Calculated properties

monoclinic IrPdPt2Si4 in Pm, no. 6, ε_biaxial = +2%, strain plane (001) in the ordered-cell basis / DFT-LDA / density of states within about 0.4 eV of the Fermi level: 0.242 states/eV per atom
wurtzite SZn in P63mc, no. 186, neutral point defect Li_i, Zn-rich limit, 36-atom supercell / PBEsol+D3(BJ) (remark: doubtful: it includes the strain energy of another functional's geometry) / formation energy: 0.48 eV
orthorhombic NiSi in Pnma, no. 62, (100) facet, 5.2-Å-thick slab / DFT (PBE) / work function: 4.92 eV [observed: NiSi (Pnma): work function = 4.82 eV]
orthorhombic Cr2Hf3N8Ti3 in Immm, no. 71 / DFT (PBEsol) / density of states within about 0.4 eV of the Fermi level: 0.410 states/eV per atom / spin polarisation near the Fermi level: 5.46 % / largest spin moment on one atom: 2.355 μB / energy of mixing from Ti3CrN4 and Hf3CrN4 in the P4/mmm structure: 19.52 meV/atom
tetragonal MoO6W in P4mm, no. 99, point defect Ta_Mo, on 1 of 4 sublattice sites / WC (remark: doubtful: it includes the strain energy of another functional's geometry) / substitution energy: -1.22 eV
alpha-N4Si3 in P31c, no. 159, neutral point defect V_Si (site 2 of 2), N-rich limit, 28-atom supercell / DFT (PBEsol) / formation energy: 9.16 eV
wurtzite AlAs, (10-10) facet, 7.0-Å-thick slab / HSE06@PBE / calculated smallest direct gap: 2.399 eV [observed: bulk AlAs (zincblende, F-43m): smallest direct gap = 3.14 eV (300 K, transmission)]
TiMoS2Te2 in P3m1 / r²SCAN+D3(BJ) / lattice constant a: 3.433 Å / lattice constant c: 13.03 Å
monoclinic Al5GaTi6 in C2/m, no. 12, neutral point defect V_Al (site 1 of 3), 36-atom host supercell, chemical potentials taken from the elemental phases / r2SCAN meta-GGA (remark: doubtful: it includes the strain energy of another functional's geometry) / formation energy: 2.84 eV
tetragonal AlInSe4Zn in I-4, no. 82, neutral point defect Al_In, 35-atom host supercell, chemical potentials taken from the elemental phases / r2SCAN meta-GGA / formation energy: -0.77 eV
beta1-NiZn, (110) facet, 9.6-Å-thick slab / DFT-LDA / surface energy: 2.13 J/m²
tetragonal InN2Y in P4/nmm, no. 129, (100) facet, 5.2-Å-thick slab / DFT (PBE) / mean distance to the nearest neighbour: 2.273 Å / distance between the film's outermost nuclei: 3.281 Å / shortest distance between two atoms: 2.238 Å